DFT results

[r2SCAN meta-GGA] NbN [Fm-3m], in tension along [210], other stresses relaxed (remark: in r2SCAN the structure is unstable, or nearly so, even before it's strained): minimum Nb–N distance at maximum stress among atoms that are neighbors in the unstrained crystal = 2.19 Å, length of the longest original Nb–N bond at the stress maximum = 2.26 Å